Calculated properties

Crystal & Symmetry & Functional & Atomic volume [A^3/atom] \\
\hline
CdSSe4Zn4 & I-4 & r²SCAN & 23.1 \\